Computed values

Zn₂LiBO₄ [Pc]; DFT (r2SCAN); net moment: 0.0 μB per atom
InAgRb₂Br₆ [Pmc2₁]; hybrid DFT (HSE06); calculated least direct gap: 2.02 eV
NbScO₄ [Cm]; r2SCAN+U; energy of formation: -3.3 eV per atom
CrBa₂O₃ [Immm]; DFT (r2SCAN); energy of formation: -2.6 eV per atom
Ti₄H [Pm-3m]; DFT (r2SCAN); energy of formation: -0.1 eV per atom
Si(SeO3)2 [P21]; DFT (r2SCAN); density: 4.06 g/cm³; energy above competing phases: 79 meV/atom; cohesive energy: 4.37 eV/atom
RuKO₃ [R-3c]; r2SCAN+rVV10; net moment: 0.0 μB per atom
IrCeSi [Pnma], temperature: 1200; PET-OMat, by classical dynamics at 300 K; linear thermal expansion at 300 K in dynamics under a universal potential: 16.3 10⁻⁶/K
Mg₂KAs₂ [I4/mmm]; DFT (r2SCAN); net moment: 0.0 μB per atom
defect chalcopyrite Al₂ZnTe₄; r2SCAN+rVV10; density: 4.91 g/cm³; energy above competing phases: -24 meV/atom; cohesive energy: 3.29 eV/atom [observed: density 4.95 g/cm³ (defect chalcopyrite, structure uncertain)]
TlFeBr3 [Pnma]; r2SCAN+U+rVV10; density: 6.03 g/cm³; energy above competing phases: -22 meV/atom
Tl₃SbTeSe₂ [P2₁2₁2₁]; hybrid DFT (HSE06); calculated band gap: 1.3 eV
ZrAc₃As₅ [P6₃/m]; DFT (r2SCAN); volume: 27 Å³ per atom
L21 GaTaNi₂; DFT-PBE; shear modulus: 41 GPa; Young's modulus: 116 GPa
CuVS2 [P31m]; DFT (r2SCAN); density: 4.55 g/cm³; energy above competing phases: 99 meV/atom; cohesive energy: 4.45 eV/atom
Nd₂GeS [P4/mmm]; r2SCAN+rVV10; volume: 26 Å³ per atom